* barium indium niobium oxide (Ba4InNbO8) (C2/m): r2SCAN meta-GGA ΔE_f -2.93 eV per atom